tetragonal Nb3Ru4Mo (P4/mmm, tetragonal), on the lattice of Nb3W4Mo; r²SCAN+SOC; calculated band gap Eg 0.00 eV
trigonal Be6Te5O (P31m, trigonal); r2SCAN; calculated band gap Eg 1.72 eV